Computed values

crystal & method & result \\
\hline
AlGaAs2(112) (P-4m2) [zincblende (110)] on top of Ga2AsP(100) (P-4m2) [zincblende (110)], fit 2 & r2SCAN+rVV10 & work of separation 1.98 J/m²; shortest distance across 2.36 Å; interface dipole -0.06 eV \\
P63/mmc Ti2AlN(0001) on P63/mmc RhTe(10-10) & r2SCAN+rVV10 & work of separation 3.95 J/m²; shortest distance across 2.54 Å; contact potential 0.08 eV \\